Crystal  Symmetry  System  Method  Result  measured
Ag2GaAlSe4  I-4  -  PET-OMAD-S (machine-learned potential)  elastic tensor component C44 13.73 GPa  -
Nb2Mo3W3  R-3m  superlattice with a 1 + 1 repeat  PET-OMat-S (machine-learned potential)  elastic tensor component C44 114.5 GPa; VRH Poisson's ratio 0.323; longitudinal sound velocity v_l (polycrystalline) 5.439 km/s; speed of sound (shear waves, polycrystal) 2.782 km/s; elastic Debye temperature θ_D 364.7 K  -
Cd2Zn2TeSe2S  R3m  1 + 1 superlattice  SevenNet-l3i5+D3(BJ) (machine-learned potential)  elastic tensor component C44 12.69 GPa  -
MoB2  P63/mmc  -  PET-MAD-S 1.6 (machine-learned potential)  elastic tensor component C44 203.4 GPa; highest Γ-point phonon frequency of the simulation cell 886.2 cm-1; VRH Poisson's ratio 0.183; longitudinal sound velocity v_l (polycrystalline) 8.503 km/s; speed of sound (shear waves, polycrystal) 5.294 km/s; elastic Debye temperature θ_D 830.7 K  MoB2 (phase not stated): Debye temperature 534 K (calorimetric, low temperature, acoustic modes only convention, low-temperature heat capacity)